formula & system & method & remark & (0/−) level relative to the valence band maximum [eV] & (0/−) level's depth below the conduction band minimum [eV] & (−/2−) level relative to the valence band maximum [eV] & (−/2−) level's depth below the conduction band minimum [eV] & (0/2−) level relative to the valence band maximum [eV] & (0/2−) level's depth below the conduction band minimum [eV] \\
\hline
a-Al$_{40}$O$_{60}$ & gold dopant on an aluminum site, mean value for the sites sampled & DFT-HSE06 & this method failed its lab check; a learned potential made the glass & 2.41 & 3.06 & 2.88 & 2.58 & 2.64 & 2.82 \\